According to HSE06 hybrid DFT, the As vacancy (VAs) in SiAs4Se8 (F-43m) has an ε(−/3−) − Ev of 0.63 eV and an Ec − ε(−/3−) of 0.40 eV. At the r2SCAN+rVV10 level, La2(C3H2O6)3·6H2O (R32) shows an rms vibrational amplitude of lanthanum in the c direction at 298 K of 0.092 Å, a √⟨u_⊥c²⟩ of La at 298 K of 0.097 Å, an rms vibrational amplitude of hydrogen in the c direction at 298 K of 0.189 Å, a √⟨u_⊥c²⟩ of H at 298 K of 0.190 Å, an rms vibrational amplitude of carbon in the c direction at 298 K of 0.111 Å and a √⟨u_⊥c²⟩ of C at 298 K of 0.113 Å. At the HSE06 + SOC level, mobile electrons in C3H3KO3 (P2_1/c) shows a (S²σ/τ)_max at room temperature of 5.2 ×10¹⁰ W/(m K² s), a (S²σ/τ)_max at T = 600 K of 9.8 ×10¹⁰ W/(m K² s) and a (S²σ/τ)_max at T = 900 K of 13 ×10¹⁰ W/(m K² s). At the r2SCAN meta-GGA level, Ba6In5N (R-3c) shows an E above hull of 0.0 meV per atom, a cohesive energy (E_coh) of 3.05 eV/atom, a density of states at the Fermi level of 0.27 per eV per atom and a Sommerfeld parameter γ from the bare DOS at EF of 7.7 mJ/(mol K²). According to HSE06 hybrid DFT, an interstitial H atom (H_{i}) in changchengite (BiIrS) (remark: further charges may be stable) has an ε(+/−) − Ev of 1.24 eV and an Ec − ε(+/−) of 0.16 eV. According to r2SCAN with HSE06 band edges, a native Ca interstitial (Ca_{i}) in tetragonal garnet CaGeO3 (in the growth that favours it most) has a ΔEf(q = +2) with the Fermi energy at the VBM of -1.31 eV. According to r2SCAN meta-GGA, La7Pt2Ag (P4/mbm) has an electric field gradient Vzz at Pt of 29.5 ×10²¹ V/m², a ηQ(Pt) of 0.28 and a ηQ(Ag) of 0.47. According to r2SCAN + SOC, VCrAl (I4mm) has an orbital moment μL of Cr for spins parallel to the c axis of -0.007 μ_B and a mL(Cr) with spins along the a direction of -0.004 μ_B. According to r2SCAN+rVV10, K2AgPu2S6 (C2/m) has a modulus of the Ag atomic spin moment with SO coupling of 0.20 μ_B. At the r2SCAN + SOC level, ushkovite (MgFe2(PO4)2(OH)2·8H2O) shows a magnetocrystalline anisotropy K of 0.044 MJ/m³ and an E_MAE of 0.048 meV per magnetic atom. According to HSE06 hybrid DFT, the O–C complex (ON–CN) in Si2N2O (Cmc2_1) (remark: C_N–O_N(0) is lower with its parts further apart; C_N–O_N(-1) is lower with its parts further apart) has a metastable ε(0/−) − Ev of 5.63 eV and a metastable Ec − ε(0/−) of 0.96 eV. According to r2SCAN meta-GGA, CaLaY2 (R-3m) has a size of the La NMR quadrupolar coupling CQ of 9.84 MHz and a position of the highest-frequency peak in the lanthanum NQR spectrum of 2.11 MHz. According to r2SCAN+U, Tl2Ba3SrCu2HgO10 (I4mm) has a size of the Hg NMR quadrupolar coupling CQ of 739 MHz and a position of the highest-frequency peak in the mercury NQR spectrum of 370 MHz. According to r2SCAN meta-GGA, La2YRhO6 (P21/c) has an electron effective mass including polaronic renormalisation of 2.1 m₀. According to r2SCAN meta-GGA, the 193Ir nuclear gamma resonance (NGR) spectrum of Sr2FeIr2 (Immm) has a Mössbauer quadrupole splitting of iridium of -3.66 mm/s, an electric field gradient Vzz at Ir of -21.9 ×10²¹ V/m² and a ηQ(Ir) of 0.72. At the r2SCAN+U+rVV10 shifted to the HSE06 gap level, CsAgCo2Cl8 (P1) shows a real part of the complex refractive index at 589 nm of 0.86 and a direct contribution to the absorption coefficient at 589 nm of 35 per μm.